Simulation summary

Calculations on tetragonal Th2(CN2)N2 (I4/mmm, no. 139) with DFT-r2SCAN yield a computed least direct gap of 1.75 eV and a computed band gap with spin-orbit coupling of 1.54 eV.
Calculations on monoclinic RbLaSiTe4 (P21/m, no. 11) with DFT-HSE06 yield a computed least direct gap of 1.77 eV, a computed band gap with spin-orbit coupling of 1.44 eV and a computed least direct gap with spin-orbit coupling of 1.60 eV.
Calculations on orthorhombic Zn(NH3)CO3 (Pna21, no. 33) with DFT-HSE06 yield a computed least direct gap of 5.80 eV and a computed band gap with spin-orbit coupling of 5.80 eV.
Calculations on CsNaZrCl6 (P-31c) with DFT-HSE06 yield a computed least direct gap of 5.20 eV and a computed band gap with spin-orbit coupling of 5.18 eV.
With DFT-HSE06, we obtain for CaLaAgTe3 (P21/m) a computed least direct gap of 1.41 eV, a computed band gap with spin-orbit coupling of 1.01 eV and a computed least direct gap with spin-orbit coupling of 1.26 eV.
With DFT-HSE06, we obtain for cubic Ra2NpAmO6 (Fm-3m, no. 225) a computed least direct gap of 2.59 eV.
Calculations on orthorhombic Cs3Ge2Br3Cl4 (Imm2, no. 44) with DFT-HSE06 yield a computed least direct gap of 1.76 eV and a computed band gap with spin-orbit coupling of 1.74 eV.
Calculations on C14H20O3 (P-1) with DFT-HSE06 yield a computed least direct gap of 5.13 eV and a computed band gap with spin-orbit coupling of 5.13 eV.
Calculations on AuSbCl6 (P-1) with DFT-HSE06 yield a computed least direct gap of 2.13 eV, a computed band gap with spin-orbit coupling of 1.78 eV and a computed least direct gap with spin-orbit coupling of 2.03 eV.
With DFT-HSE06, we obtain for monoclinic CuP2O6 (C2/c, no. 15) a computed least direct gap of 4.06 eV.
Calculations on monoclinic Sr2TbPaO6 (P21/c, no. 14) with DFT-HSE06 (remark: 4f levels left out) yield a computed least direct gap of 5.54 eV, a computed band gap with spin-orbit coupling of 5.09 eV and a computed least direct gap with spin-orbit coupling of 5.19 eV.
With DFT-HSE06, we obtain for rhombohedral Tl3RhO6 (R-3, no. 148) a computed least direct gap of 0.79 eV, a computed band gap with spin-orbit coupling of 0.48 eV and a computed least direct gap with spin-orbit coupling of 0.76 eV.